Computed values

ordered Cd$_{0.2}$Hg$_{0.8}$S (Imm2) / r2SCAN / unit-cell edge length a 4.195 Å / lattice constant b 20.95 Å / unit-cell parameter c 5.921 Å / D$_{calc}$ 6.860 g/cc / average nearest-neighbor distance 2.561 Å / min. internuclear distance 2.548 Å
KMgAs (P63mc), (11-20) surface, 4.5 Å film / PBE / E$_{vac}$ − E$_{CBM}$ 1.9 eV
Ba$_{3}$Al$_{3}$SiGe$_{2}$ (R32) / revPBE+D3(BJ) (remark: doubtful: it includes the strain energy of another functional's geometry) / E$_{f}$ -0.4 eV per atom
AlB2-type scandium diboride / AM05 / DOS within ~0.2 eV of E$_{F}$ 0.306 states/eV per atom / average Fermi velocity 6.150 10⁵ m/s
InAlGa2As3Sb (Cm) / rSCAN (remark: doubtful: it includes the strain energy of another functional's geometry) / mixing enthalpy with respect to Cm InGa$_{3}$As$_{3}$Sb and Cm InAl$_{3}$As$_{3}$Sb -2.683 meV/atom
Bi4Te2Se (R-3m), (11-20) surface, 8.8 Å film / PBEsol / workfunction 4.1 eV
GaAlPSb (R3m), neutral gallium-site vacancy (V$_\text{Ga}$), 28-atom supercell / r2SCAN / computed width of the largest electronic gap close to E$_{F}$ 0.298 eV / computed E$_{LUMO}$ − E$_{HOMO}$ 0.000 eV
PtNiGeSi (Pmn2$_{1}$), silver replacing platinum (Ag$_\text{Pt}$), on 1 of 8 sublattice sites / RPBE / DOS within ~0.4 eV of E$_{F}$ 0.308 states/eV per atom
Cd3SSe2 (Cmc21), (110) surface, 4.2 Å film / PBE / average nearest-neighbor distance 2.549 Å / extent of the slab's atomic coordinates along the surface normal 3.619 Å / min. internuclear distance 2.481 Å
alpha-CV$_{2}$(010) surface, 11.5 Å thick layer / PBE / E$_{surf}$ 3.4 J m-2
Zr$_{4}$C$_{3}$N (Pm-3m) / r2SCAN / mean atomic volume 13 Å3/atom
HfZrSe$_{2}$Te$_{2}$ (P-3m1), neutral selenium-site vacancy (V$_\text{Se}$), 24-atom simulation cell, with respect to the elemental phases / SevenNet-0 (machine-learned potential) (remark: doubtful: it includes the strain energy of another functional's geometry) / defect formation energy 2.5 eV
Cd$_{2}$MgS$_{3}$(11-20) surface (P3m1), 4.1 Å thick layer / HSE06@PBE / E$_{vac}$ − E$_{CBM}$ 3.4 eV
MgNi$_{4}$S$_{6}$(0001) surface (R-3), 16.0 Å thick layer / PBEsol / workfunction 5.1 eV
MnCdV$_{2}$O$_{7}$ (C2) / PBEsol0 / computed band gap E$_{g}$ 3.1 eV
CdCl2 (R-3m), sheet, 2 layers / HSE06 / valence band maximum below the vacuum level 8.9 eV
CoCuAl$_{2}$ (Cmme) / MACE-MPA-0 (machine-learned potential) / mean atomic volume 12 Å3/atom
Pt2Mo-type MoNi$_{2}$(001) surface, 3.8 Å thick layer / PBEsol / workfunction 5.2 eV
YSc$_{2}$N$_{3}$ (C2/m), barium replacing yttrium (Ba$_\text{Y}$), on 1 of 5 sublattice sites / PBEsol (remark: doubtful: the moment doesn't fit the electron count, so bands are partly filled on this k-mesh) / cell spin magnetic moment 0.777 μB / highest spin moment of any atom 0.179 μB
indium germanate (Fd-3m) / r2SCAN / unit-cell edge length a 9.738 Å
ZrNiSi$_{2}$(100) surface (Pmn2$_{1}$), 7.7 Å thick layer / SevenNet-l3i5 (machine-learned potential) / E$_{surf}$ 1.3 J m-2
ordered CdS$_{0.75}$Te$_{0.25}$ (R-3m), aluminum replacing cadmium (Al$_\text{Cd}$) (next to 6 S), on 1 of 16 sublattice sites / r2SCAN / unit-cell edge length a 3.961 Å / unit-cell parameter c 38.95 Å / ⟨d$_{NN}$⟩ (dopant site, 6-fold coordination) 2.535 Å / relative change in volume per atom -0.325 %
LaFeSi (P4/nmm), (100) surface, 8.1 Å film / PBEsol / DOS within ~0.2 eV of E$_{F}$ 1.281 states/eV per atom
MgCd2S2Se (Cm), neutral Mg interstitial, under -2.4% of biaxial strain in the (11-20) plane (on the ordered crystal's own axes), 24-atom cell, from the pure elements / r²SCAN+D3(BJ) (remark: doubtful: it includes the strain energy of another functional's geometry) / defect formation energy 1.6 eV